monoclinic SnGe4C(010) surface [Cm], film thickness 7.6 Å; DFT (LDA); VBM depth below vacuum: 4.60 eV